DFT results

formula, symmetry, theory, average distance from Cu to its 9 nearest neighbors [Å], average distance from Ag to its 9 nearest neighbors [Å]
Y4CuAg3Sn2, Cm, r²SCAN, 2.942, 2.972